Calculated properties

[r2SCAN] intermetallic MoCo3 (No. 139), Fe-on-Co substitution (Fe_Co) (site 1 of 2), with 4.17% iron: mean density of states in a window of roughly ±0.4 eV centred on E_F = 0.819 states/eV per atom, electron spin polarization in an energy window around E_F = -25.74 %, total magnetization of the cell = 19.04 μB, largest on-site spin moment = 2.661 μB
[r2SCAN+D3(BJ)] Hf2TaSe3Te3 (Cm): mean interlayer distance = 6.616 angstrom